Simulation summary

TASK predicts that Al replacing Si near the interface of SiO2 on the polar Al0.25Ga0.75N surfaces (depth 3.8 Å in a-SiO2 from interface 2 with the N face (000-1) of Al0.25Ga0.75N, site with 4 O neighbours) (remark: one site in one model; one charge is only metastable; the same calculation in HSE06 missed its lab check) has an ε(0/-1) − E_VBM, Al0.25Ga0.75N of -0.05 eV.
DFT (r2SCAN) predicts that V_N + F near the Al2O3/Al0.25Ga0.75N(0001) interface (interface 1 (Al2O3 on Ga-polar Al0.25Ga0.75N(0001)), 1.5 Å into the Al0.25Ga0.75N) (remark: one site in one model; the same calculation in HSE06 missed its lab check) has an ε(+2/0) − E_VBM, Al0.25Ga0.75N of 1.90 eV.